Compound & Space group & System & Functional & Remark & Result & measured \\
\hline
germanium difluoride (GeF$_2$) & P2$_1$2$_1$2$_1$ & - & GLLB-SC & - & calculated band-gap energy 6.34 eV & - \\
zinc-blende CdTe & F-43m & -0.5% uniaxial strain along [111] & PBE+D3(BJ) & - & total energy per atom referenced to zero strain 0.124 meV/atom; uniaxial stress (tension positive) -0.230 GPa & - \\
rutile SnO2 & P42/mnm & +3% uniaxial strain along [001], other dimensions held & DFT (PBE) & without LO-TO splitting & maximum zone-center phonon frequency (no LO-TO splitting) 689 cm^-1 & unstrained SnO2 (rutile, P42/mnm): highest zone-centre phonon 782 cm⁻¹ (single crystal, B2g, Raman active) \\
BaCaYTaO6 & F-43m & - & DFT (PBE) & - & formation energy from the elements -3.09 eV per atom & - \\
ScInO$_3$ & R32 & - & DFT (PBE) & - & isotropic shear modulus μ (Hill approximation) 67.11 GPa; isotropic Young's modulus in the Voigt–Reuss–Hill (VRH) scheme 177.1 GPa; second-order elastic constant C$_{11}$ 274.1 GPa; second-order elastic constant C$_{12}$ 139.3 GPa; second-order elastic constant C$_{13}$ 108.2 GPa & - \\
Ti$_2$CN & R-3m & +4.5% uniaxial strain along [1-100] & PET-MAD-S 1.6 (machine-learned potential) & - & total energy per atom referenced to zero strain 24.72 meV/atom; uniaxial stress (tension positive) 17.82 GPa & - \\
Ca$_2$FeSi$_2$O$_7$ & P-42$_1$m & - & PBE+U & - & largest single-site spin moment (m$_{max}$) 3.710 μB & - \\
CoCuSbP & P3m1 & +1% biaxial strain in the (11-20) plane & RPBE & - & volume per atom 16.6 Å^3/atom & - \\